Calculated properties

formula; space group; method; remark; result
NbMoSi4; C2/m; DFT-PBEsol; -; B0 200 GPa
TaNi2Si2; I4/mmm; hybrid DFT (HSE06); without LO-TO splitting; top zone-centre optical mode 566 cm^-1